Computed values

With rev-vdW-DF2, we obtain for RhO(hfac)/Rh(100) (hfac: hexafluoroacetylacetonate) a longest C-F bond length within the adsorbate of 1.36 Å.